{"compound": "NiSi", "space_group": "Pnma, No. 62", "system": "bromine hopping between interstitial positions, at the rate-limiting saddle point for three-dimensional migration, Br adjacent to 3 Ni and 3 Si, host Si shifted off the lattice sites, while at equilibrium Br replaces one Si and pushes it out", "method": "DFT-r2SCAN", "vibrational energy ħω of Br in the fixed host (lowest of three modes) [meV]": 22, "vibrational energy ħω of Br in the fixed host (middle of three modes) [meV]": 26, "vibrational energy ħω of Br in the fixed host (highest of three modes) [meV]": 29}
{"compound": "RhAl", "space_group": "Pm-3m, No. 221", "system": "bromine hopping between interstitial positions, at the highest-energy saddle point for 3D diffusion, Br coordinated by 4 Al and 2 Rh", "method": "DFT-r2SCAN", "vibrational energy ħω of Br in the fixed host (lower of two modes across the path) [meV]": 34, "vibrational energy ħω of Br in the fixed host (higher of two modes across the path) [meV]": 42}